| formula | symmetry | system | functional | remark | phononic thermal conductivity k_ph at 200 K [W/m-K] | phononic thermal conductivity k_ph at 400 K [W/m-K] | phononic thermal conductivity k_ph at 600 K [W/m-K] |
|---|---|---|---|---|---|---|---|
| diamond cubic Si | Fd-3m, no. 227 | Mg_{Si}, charge -2, no free-carrier scattering, 1e20 defects/cm³ | r2SCAN + T-matrix and Boltzmann transport | this method missed its lab check on dopants that give free carriers | 134 | 68.9 | 47.4 |
| 3C-SiC | F-43m, no. 216 | B_{C}, charge -1, no free-carrier scattering, 1e20 defects/cm³ | r2SCAN + T-matrix and Boltzmann transport | this method missed its lab check on dopants that give free carriers; the defect's scattering is probably a little low; the change in the bonds probably reaches beyond the atoms calculated | 823 | 315 | 195 |
| zinc-blende GeSi | - | W_{Si}, ordered model, neutral, 2 unpaired electrons, 1e20 defects/cm³ | HSE06 (partly with r2SCAN force constants) + T-matrix and Boltzmann transport | the same calculation in r2SCAN missed its lab check; leaves out scattering by the defect's spin or reorientation; from a small supercell, whose images affect the defect strongly; the real, disordered material conducts heat much less well | 50.2 | 30.9 | 23.9 |
| zinc-blende GaAs | F-43m | O on As's site, neutral, 1 unpaired electron, O relaxed off the site, 1e20 defects/cm³ | HSE06 (partly with r2SCAN force constants) + T-matrix and Boltzmann transport | the same calculation in r2SCAN missed its lab check; leaves out scattering by the defect's spin or reorientation | 29.7 | 17.8 | 12.9 |
| diamond (C) | - | Gd_{C}, charge -1, no free-carrier scattering, 1e20 defects/cm³ | r2SCAN + T-matrix and Boltzmann transport | this method missed its lab check on dopants that give free carriers | 360 | 355 | 337 |
| wurtzite GaN | P63mc, no. 186 | Sb_{Ga}, neutral, 1e20 defects/cm³, averaged over directions | HSE06 (partly with r2SCAN force constants) + T-matrix and Boltzmann transport | the same calculation in r2SCAN missed its lab check | 129 | 74.1 | 55.0 |
| sapphire (Al2O3) | - | Cl_{O}, charge +1, no free-carrier scattering, 1e20 defects/cm³, averaged over directions | HSE06 (partly with r2SCAN force constants) + T-matrix and Boltzmann transport | the same calculation in r2SCAN missed its lab check on dopants that give free carriers; the defect's scattering is probably a little low | 57.0 | 23.1 | 15.2 |
| rutile SnO2 | P42/mnm, no. 136 | Ga_{Sn}, charge -1, no free-carrier scattering, 1e20 defects/cm³, averaged over directions | r2SCAN + T-matrix and Boltzmann transport | this method missed its lab check on dopants that give free carriers; the defect's scattering is probably a little low | 69.9 | 31.1 | 19.9 |